Computed values

Q: What does HSE06 with independent particles give for Al4GeSiTe2 (I-4)?
A: The electronic dielectric constant ε$_∞$ (HSE06, IPA) is 9.12 and the optical absorption coefficient at 248 nm (HSE06 bands) is 141.45 per μm.